CaS3 in Pmm2 by LAK → average band velocity magnitude at E_F 14.05 10⁵ m/s
Ru3Sb in Pm-3m, in the Ni3Sb lattice by DFT (PBEsol) (remark: doubtful) → average band velocity magnitude at E_F 3.244 10⁵ m/s
CuAl in Pmmn by DFT (PBEsol) (remark: doubtful) → average band velocity magnitude at E_F 8.025 10⁵ m/s
Heusler MnCo2Si by WC → average band velocity magnitude at E_F 5.354 10⁵ m/s, max. atomic spin moment m_s 2.851 μB; vs observed: ordered moment 3.6 μB (L21, for Mn)
PtSTe in R3m by optB88-vdW → average band velocity magnitude at E_F 2.995 10⁵ m/s
IrPt2 in Immm, +2% biaxial strain in the (001) plane by DFT-LDA → average band velocity magnitude at E_F 3.475 10⁵ m/s
CsCl-type LiAu in Pm-3m by PBE+D3 (remark: doubtful) → average band velocity magnitude at E_F 8.482 10⁵ m/s
GaBNSb in Pmm2, at 3 GPa by revPBE (remark: doubtful) → average band velocity magnitude at E_F 7.863 10⁵ m/s
AuPd in R-3m, (0001) in-plane biaxial strain of +1% by DFT (PBE) → average band velocity magnitude at E_F 4.919 10⁵ m/s
rhombohedral Sb in R-3m, +3.6% biaxial strain in the (0001) plane by PBEsol+D3(BJ) → average band velocity magnitude at E_F 6.667 10⁵ m/s, energy difference ΔE with respect to the unstrained lattice 21.90 meV per atom, ⟨σ_∥⟩ (tension positive) 3.189 GPa
MoHfN2 in P-3m1 by DFT-LDA → average band velocity magnitude at E_F 3.928 10⁵ m/s
CsCl-type FeCo by r2SCAN meta-GGA (remark: doubtful) → average band velocity magnitude at E_F 6.189 10⁵ m/s